Simulation summary

gas-phase dissociative ionization e⁻ + c-C4F6 → C4F5⁺ (SMILES F[C]1C(F)=C(F)C1(F)F) + F + 2 e⁻, parent molecule: hexafluorocyclobutene / r2SCAN-D4//ωB97X-D3(BJ) / thermochemical threshold energy at 0 K: 12.89 eV
gas-phase dissociative electron attachment e⁻ + ZrF3(NMe2) → ZrF3 + NMe2⁻ / ωB97M-V//ωB97X-D3(BJ) (remark: not checked against measurements) / thermochemical threshold energy at 0 K: 3.38 eV
dissociative electron ionisation of an isolated SH molecule (products: S, H⁺, 2 e⁻) / B2GP-PLYP-D3(BJ)//ωB97X-D3(BJ) (remark: not checked against measurements) / thermochemical threshold energy at 0 K: 17.11 eV
gas-phase dissociative electron attachment e⁻ + Co(CO)(NO)(CNMe) → Co(CO)(CNMe) + NO⁻, CNMe: methyl isocyanide / ωB97M-V//ωB97X-D3(BJ) (remark: not checked against measurements; the double hybrid and the other functionals disagree; spin-contaminated) / thermochemical threshold energy at 0 K: 1.43 eV